Computed values

formula & symmetry & case & method & tellurium–indium distance for the 4 closest indium neighbors [Å] & force constant k of the Te–In stretch (4 nearest In atoms) [eV/Å²] \\
\hline
zinc blende InP & #216 & Te_P, q = +1 & r2SCAN meta-GGA & 2.87 & 3.7 \\